When a random alloy of Cu2HgSnTe2.5S1.5 (space group I-42m, no. 121) is calculated with r2SCAN+rVV10, the E_form is -0.2 eV atom⁻¹.
When Y5Fe2Te2 (space group Cmcm, no. 63) is calculated with r2SCAN+rVV10, the E_form is -0.7 eV atom⁻¹.
When BiMnSnO6 (space group P42nm, no. 102) is calculated with DFT (r2SCAN), the E_form is -1.6 eV atom⁻¹.
We ran DFT (r2SCAN) on MgMnV(PO4)2F2 (space group P-1, no. 2) and found that its E_form is -2.7 eV atom⁻¹.
When a random alloy of Zr0.875Mn0.125O2 (space group P21/c, no. 14) is calculated with DFT (r2SCAN), the E_form is -3.5 eV atom⁻¹.
When GaNb4Se8 (space group F-43m) is calculated with DFT (r2SCAN), the E_form is -1.0 eV atom⁻¹.
When a random alloy of BeS0.892Se0.108 (space group F-43m, no. 216) is calculated with DFT (r2SCAN), the E_form is -1.2 eV atom⁻¹.
We ran r2SCAN+rVV10 on Pb(BF4)Br (space group C2/m, no. 12) and found that its E_form is -2.5 eV atom⁻¹.
When a random alloy of Pt3In0.25Mn0.75 (space group Pm-3m, no. 221) is calculated with DFT (r2SCAN), the E_form is -0.5 eV atom⁻¹.
When Cu2FeGeSe4 (space group I-42m) is calculated with DFT (r2SCAN), the E_form is -0.3 eV atom⁻¹.
When a random alloy of Zr0.5Y0.5IrSi (space group Pnma) is calculated with DFT (r2SCAN), the E_form is -1.1 eV atom⁻¹.
When Bi2GeS4 (space group Pnma, no. 62) is calculated with r2SCAN+rVV10, the E_form is -0.3 eV atom⁻¹.